First-principles data

| crystal | space group | system | theory | remark | result |
|---|---|---|---|---|---|
| monoclinic (P21/c) ZrO2 with Ga on 12.5% of the cation sites and compensating vacancies on 3.12% of the O sites | - | clamped to the polar phase's (111) plane at 0% biaxial strain, in its own lowest orientation, one quasi-random Zr28Ga4O62 cell | DFT-LDA | not checked against measurements; the monoclinic phase is strongly distorted | orientationally averaged static dielectric constant, clamped cell 24.6; clamped out-of-plane static permittivity, long axis ≈55° and twofold axis ≈55° from the film normal, normal within its acute angle 21.3; orientationally averaged ε∞ 5.12; minimum principal static dielectric constant (clamped, constant strain) 17.5; middle eigenvalue of the static dielectric tensor at fixed strain 22.4; largest principal static dielectric constant at fixed strain 33.7 |
| pristine (100) face of MgO | - | ordered monolayer of the thiol C6H6S (R-SH → RS* + H*, R = phenyl, H* on a surface anion) | BEEF-vdW on rev-vdW-DF2 geometries | this kind of calculation missed its lab check; at one density or more, protons moved, so the layer isn't quite the equation's product | coverage Γ of lowest E per molecule (tested at 3.25, 3.79 and 4.55) 3.79 molecules/nm² |
| hafnium silicate | I41/amd, tetragonal | F–Si defect pair (F_O–Si_Hf), charge-state-specific ground-state geometry | HSE | not checked against measurements | defect relaxation volume for q = 0 2.5 Å^3 |
| c-boron nitride | - | substitutional C on the B site (C_B), spin-polarized, total moment 0 μB at charge state +1 and 1 μB at charge state 0 | HISS | one charge is never the lowest (negative U); this method missed its lab check | charge-state transition level (+/0) referenced to the VBM 5.77 eV; donor ionization energy (+/0) 0.88 eV |
| amorphous indium-zinc oxide (1:3 In:Zn) | - | H atom (neighbours Zn at 1.63 Å (which has 3 O), Zn at 1.66 Å (3 O); nearest O at 2.32 and 2.59 Å) at an O vacancy with one H 3.4 Å away (charge -1; as H on metal; the missing O was bonded to 4 Zn; the metals nearest to the vacant site are In at 1.8 Å, Zn at 1.9 Å, Zn at 1.9 Å, Zn at 2.7 Å and Zn at 3.1 Å) | HSE06 on r²SCAN geometries | such values missed their lab check, which had only other elements; a learned potential made the glass; it may ionize in a larger cell; metals trap two of the electrons, and in HSE06 such forms are almost never as stable as charge +1 | ²H quadrupole coupling constant C_Q 0.076 MHz; η (EFG) 0.46 |
| surface reaction Ir(CH2CCH2)(CO)3(ads) → Ir(CO)3(ads) + CH2CCH2(ads) on CH3C-covered Ir(111) (6.2 CH3C per nm²) | - | lateral cell area: 1.61 nm² | rev-vdW-DF2 | this method missed its lab check on clean surfaces' barriers; an adsorbed state may be short-lived | activation energy (Ea) relative to the adsorbed reactant state 0.32 eV |
| tungsten | Im-3m, cubic | ordered alloy formed by replacing 1 out of every 16 W atoms with Sb, charge-neutral W15Sb cell with Pm-3m symmetry, uniaxial tensile loading along [100], all other stress components relaxed to zero | r²SCAN | - | lateral strain normal to both the tensile axis and [010] at 15% elongation -4.8 %; lateral strain normal to both the tensile axis and [010] at 17.5% elongation -5.7 % |
| copper(I) iodide | F-43m, cubic | tensile axis ∥ [100], all other σij = 0 | r²SCAN | - | interatomic distance of the most elongated Cu-I neighbor pair at 0% strain in tension 2.604 Å; interatomic distance of the most elongated Cu-I neighbor pair at 1% strain in tension 2.606 Å; interatomic distance of the most elongated Cu-I neighbor pair at 2.5% strain in tension 2.609 Å; interatomic distance of the most elongated Cu-I neighbor pair at 5% strain in tension 2.616 Å; interatomic distance of the most elongated Cu-I neighbor pair at 7.5% strain in tension 2.623 Å; interatomic distance of the most elongated Cu-I neighbor pair at 10% strain in tension 2.633 Å |
| F-43m AlAs host with silicon incorporated at 1.56% of the aluminum lattice positions (3.4×10²⁰ cm⁻³) | - | periodically doped with neutral impurities, r2SCAN cell parameters from before doping, excluding SOC | LAK on r²SCAN geometries | the same calculation in HSE06 missed its lab check | Drude effective mass of the dopant-free host with as many conduction electrons, modelled with rigid bands 0.404 m₀; bare plasma frequency ωp of the pristine host under rigid-band n-type doping to the same carrier density 1.08 eV |
| hydroxylated α-Al2O3(0001) surface with 15.3 bridging OH groups per nm² | - | N atom (in a molecule with no bond to the surface; bonded to 3 C; one of 2 alike) of intact adsorbed 1,3-dimethylimidazol-2-ylidene, coverage 0.73 × 10¹⁴ cm⁻² | r²SCAN ΔSCF on r²SCAN+rVV10 geometries | not checked against measurements | N 1s XPS shift relative to N bonded to 3 C in IMe vapor -0.26 eV; initial-state part of the N 1s shift (relative to N bonded to 3 C in gaseous IMe) 0.53 eV; final-state (screening) part of the N 1s shift (relative to N bonded to 3 C in gaseous IMe) -0.79 eV |
| cuprite (cuprous oxide) | - | vacancy–H defect pair (v_O–H_i), charge -1, C2v symmetry, local vibrational mode: the highest of 2 | HSE06 at r²SCAN's lattice | - | harmonic frequency calculated in the 72-atom host supercell with one k-point 1336 1/cm |
| CuCl2(001) | - | reaction Cu* + 2 Cl* + dmpe(g) → Cu vacancy + CuCl2(dmpe)(g) (dmpe = 1,2-bis(dimethylphosphino)ethane) at a top Cu atom (originally bonded to 4 Cl), A = 1.67 nm² per surface cell | RPBE//r²SCAN+rVV10 | not checked against measurements; a lower magnetic state may exist; its electronic state is in doubt | overall reaction energy per removed atom -0.22 eV |
| [Mg(C3H2O4)(OH)(H2O)3]⁻ dissolved in water | - | octahedral, singlet, ligand bound by 2 carboxyl O; ligand, in any protonation state: malonate | B3LYP-D4/C-PCM with no outer waters | - | smallest bond length r(Mg–O) to a ligand carboxyl group 2.029 Å; longest bonded Mg–O(carboxy) distance 2.042 Å; Mg–OH bond length 2.002 Å; length of the shortest Mg–OH₂ bond 2.127 Å; longest Mg–O(aqua) distance 2.264 Å |
| vacancy-compensated La-doped HfO2 in the antipolar Pbca structure, 6.25% La on cation sites, 1.56% V_O on O sites | - | film constrained in plane to the (111) net of the polar phase, biaxially strained by 0%, own lowest-energy orientation, alloy modeled by one Hf30La2O63 SQS | DFT-LDA | not checked against measurements | total energy relative to the ferroelectric orthorhombic (Pca2_1) film -11.1 meV per formula unit |
| the reaction Mo(C6H6)2* → Mo(C6H6)* + C6H6* on Mo(110) precovered with 9.1 NH per nm² | - | 1.75 nm² cell | harmonic transition-state theory on optB88-vdW//rev-vdW-DF2 | the same calculation in rev-vdW-DF2 missed its lab check on clean surfaces' barriers; the layer has a lower arrangement that the search missed; the barrier may be too high, as the path starts above the reactants' lowest state; the saddle has no imaginary mode on a rigid slab; any barrier to entering the layer is left out; DFT didn't follow the whole path; may be too fast, as any rise to the separated fragments isn't counted | base-10 logarithm of the reaction probability per incident gas molecule at 300 °C, if not blocked by the layer -3.7 |
| Co(CO)3(NO)* → Co(CO)3* + NO* on CH3-precovered (5.1 nm⁻²) Co/Si-terminated CoSi(100) | - | lateral cell area: 1.17 nm² | harmonic transition-state theory on optB88-vdW//rev-vdW-DF2 | the same calculation in rev-vdW-DF2 missed its lab check on clean surfaces' barriers; the surface itself rearranges; the layer rearranges into a higher form than its reference, and a lower one may exist; an adsorbed state may be short-lived; the barrier may be too high, as the path starts above the reactants' lowest state; the saddle has no imaginary mode on a rigid slab; may be too fast, as any rise to the separated fragments isn't counted; further bonds break past the saddle | 200 °C forward rate constant, log10(k/s⁻¹) 7.5; 300 °C forward rate constant, log10(k/s⁻¹) 8.3; 400 °C forward rate constant, log10(k/s⁻¹) 8.9 |
| amorphous gallium-zinc oxide (2:1 Ga:Zn) | - | Ga atom (neighbours O at 1.83, 1.87 and 1.89 Å; nearest metal Zn at 2.75 Å; 1.82 Å from the defect) with the most spin in its sphere at an O vacancy (charge +1; the missing O was bonded to 2 Ga and 1 Zn; nearest metals Ga at 1.8 Å, Zn at 1.9 Å, Ga at 2.2 Å, Ga at 2.7 Å and Zn at 3.3 Å) | LAK on r²SCAN geometries | not checked against measurements; a learned potential made the glass; the isotropic part lacks core polarization; this form is never the stable one in HSE06 | ⁶⁹Ga Fermi-contact hyperfine constant 2276 MHz; ⁶⁹Ga principal hyperfine coupling (smallest in magnitude) 2193 MHz; ⁶⁹Ga hyperfine coupling Ayy (intermediate-magnitude principal value) 2196 MHz; ⁶⁹Ga hyperfine principal value (largest in magnitude) 2437 MHz |
| gas-phase dissociative electron attachment e⁻ + NbEtCl4 → NbCl4⁻ + C2H5 | - | - | CCSD(T)//ωB97X-D3(BJ) | not checked against measurements; a large triples correction | 0 K thermochemical threshold energy -0.93 eV |
| substrate-free HfO2 film 6 cation layers thick, cut parallel to the (001) plane of the tetragonal P42/nmc crystal | - | orientation referred to a 3.6 Å × 3.6 Å × 5.2 Å cell, in-plane strain εxx = εyy = -1.5%, uncovered faces | PBEsol on r²SCAN+rVV10 geometries | not checked against measurements; it may have no barrier to the lower form; only metastable | surface energy γ (mean of both faces, relative to the equally strained crystal) 1.41 J m-2; E_rel (ref. bulk m-phase, P21/c, at zero strain) 525.2 meV per cation; absolute vacuum-level difference between the two surfaces 0.00 eV |
| interstitial hydrogen near the interface of amorphous SiO2 on (010) β-Ga2O3 | - | 2.1 Å into the β-Ga2O3 from interface 2, bonded to 1 O at charge +1, bonded to 1 O at charge -1, Fermi level at the VBM of β-Ga2O3, against H2 molecules | HISS | one site in one model; not checked against measurements | E^f (q = +1) -4.92 eV |
| zinc-blende cadmium telluride | F-43m, cubic | Pd interstitial (Pd_i), chemical potentials referenced to the elemental phases | rev-vdW-DF2 with HSE06 band edges | a lower state may be missing; not checked against measurements | defect formation energy at mid-gap 0.77 eV; most stable charge state with the Fermi level at midgap 0.00 e |
| Ti | P63/mmc | free-standing 3.94 nm thick (0001) film, 17 atomic layers | RPBE on rescaled r²SCAN geometries | functionals differ widely on its moments | max. site magnetic moment 0.71 μ_B; lowest site magnetic moment (largest moment taken as positive) -0.14 μ_B; signed sum of atomic magnetic moments in the 17-atom cell 1.18 μ_B |
| oxidative attack of aqueous H2O2, together with HF, on the Ge–Si bond of the SiGe model cluster GeH(SiH3)(OH)-SiH3 | - | multi-step oxidation pathway, 3 extra explicit waters, 1 mol L⁻¹ pre-associated etchant | LC-ωPBE-D3(BJ)/SMD//B3LYP-D4 | this method missed its lab check | Gibbs free energy of association of the separated reactants into the reactant complex at 25 °C 17.5 kJ mol⁻¹; free energy of TS1 with respect to the isolated reactants at 25 °C (Si–F formation with 2 H transfers) 68.0 kJ mol⁻¹; Gibbs free energy of the intermediate (bond intact) relative to the separated reactants at 25 °C 36.9 kJ mol⁻¹; Gibbs energy of the second transition state relative to the separated reactants (Ge-O forms, Si-O forms, Ge-Si breaks, O-O breaks and 2 H transfers, 25 °C) 118.8 kJ/mol; ΔGPC relative to isolated reactants (T = 25 °C) -434.3 kJ mol⁻¹ |
| m-zirconia | - | Cl–Ge defect pair (Cl_O–Ge_Zr), q = -1, 3-fold coordinated O site, host O–Zr bond lengths 2.05–2.16 Å | r²SCAN | - | net Bader charge of one oxygen atom located 3.2 Å from the centre of the defect -1.34 e; net Bader charge of one oxygen atom located 3.3 Å from the centre of the defect -1.36 e; net Bader charge of one zirconium atom located 3.4 Å from the centre of the defect 2.58 e; q_Bader(O) averaged over 2 atoms 3.6 Å from the defect center -1.36 e; q_Bader(O) averaged over 2 atoms 3.9 Å from the defect center -1.31 e; net Bader charge of one zirconium atom located 4.3 Å from the centre of the defect 2.66 e |
| amorphous Ga-Zn oxide (Ga:Zn = 5:1) | - | Ga atom (bonded to 4 O; 2.32 Å from the defect) at interstitial H (charge +1; as a hydroxyl; nearest metals Ga at 2.3 Å, Ga at 2.4 Å, Ga at 2.7 Å, Ga at 2.9 Å and Ga at 3.0 Å) | r²SCAN | not checked against measurements; a learned potential made the glass; without the cell's charged background, about 0.2 eV higher per unit of positive charge; with the core hole its sign may differ | initial-state Ga 1s binding energy relative to the average for gallium in the defect-free film 0.17 eV; Ga 1s binding energy shift in the initial-state approximation, relative to the same atom without the defect 0.38 eV |
| ruthenium diffusion in the Cu lattice | - | - | r²SCAN+rVV10 | the same calculation in r2SCAN missed its lab check | energy of substitutional Ru above the most favourable Ru configuration there 0.00 eV; relative stability of the Ru_Cu–V_Cu pair (energy above the most stable Ru state there) 1.23 eV |
| Si0.5Ge0.5(100)-(2×1), with one Cl on each dimer atom | - | etch step (*Ge)GeCl3 + H(g) → *Ge• + GeHCl3(g) (H• breaking the last Ge-Ge back bond; once the site has reacted with 2 Cl2), at a site with one Ge that starts bonded to Cl at 2.17, Cl at 2.17, Cl at 2.19 and Ge at 2.57 Å, whose 2.57 Å bond breaks, 1.22 nm² cell | r²SCAN+rVV10 | includes the strain of a crowded layer; one random arrangement of the alloy | ΔZPE‡ (relative to the adsorbed state) 0.02 eV; ZPE correction to the transition-state energy relative to the separated reactants 0.05 eV; ZPE correction to the reactant adsorption energy 0.03 eV |
| elementary reaction MoF6(ads) + SiCl3(ads) → MoF5(ads) + SiCl3F(ads) on Si-terminated hex-MoSi2(10-11) | - | - | harmonic transition-state theory on r²SCAN+rVV10//rev-vdW-DF2 | the same calculation in rev-vdW-DF2 missed its lab check on barriers; the surface itself rearranges; only an estimate, as no saddle converged; further bonds break past the saddle | log₁₀(k1/s⁻¹), forward step, per site with θ = 1 for each adsorbed reactant, T = 200 °C 0.1; log₁₀(k1/s⁻¹), forward step, per site with θ = 1 for each adsorbed reactant, T = 300 °C 2.2; log₁₀(k1/s⁻¹), forward step, per site with θ = 1 for each adsorbed reactant, T = 400 °C 3.7; log10 kb (s⁻¹ per site, unit coverages) at 300 °C -3.0 |
| wurtzite-phase Al0.67Sc0.33N(0001) layer between two platinum (111) contacts held at the same potential | - | 8 cation planes thick, ordered alloy with zigzag chains of the rarer cation, fcc Pt strained to fit the film, abrupt single-domain model, with Al in place of the metal of the electrode's first plane at its top interface, polarized away from the top interface, at the interface that the polarization points away from | r²SCAN+rVV10 | not checked against measurements; an electrode reconstructed | area density of Al···Al contacts spanning the film–electrode interface 3.6 per nm²; minimum Al–Al contact distance across the film/electrode interface 2.89 Å; average Al(film)–Al(electrode) contact distance 2.89 Å; area-normalised count of contacts from film scandium to electrode aluminum 3.6 per nm²; minimum Sc(film)–Al(electrode) interatomic distance d_min 3.21 Å; average Sc(film)–Al(electrode) contact distance 3.21 Å |
| bare tetragonal SrTiO3(001), SrO-ended | - | ordered monolayer of the carboxylic acid C9H18O2 (R-COOH → RCOO* + H*, R = octyl, H* on a surface anion) | rev-vdW-DF2 | this kind of calculation missed its lab check | energetically most favourable coverage on a per-molecule basis, of 3.3 and 4.95 3.30 molecules/nm² |
| ruthenium aluminide | Pm-3m, cubic | F atom adsorption on the (110) surface, F bound to 1 terrace Al midway between steps, F–F spacing 10.3 Å parallel to the steps, which run along [1-11] between 10.9 Å terraces on non-reconstructed vicinal (5 4 -1) | GGA-PBEsol | - | height relative to the unrelaxed terrace 1.50 Å; closest F-Al contact 1.78 Å |
| luzonite Ga0.75Al0.25As | - | Si interstitial (Si_i), chemically ordered alloy, elemental reservoirs (Δμi = 0 for all species) | r²SCAN with HSE06 band edges | a lower state may be missing; not checked against measurements | defect formation energy at mid-gap 4.17 eV; most stable charge state with the Fermi level at midgap 2 e |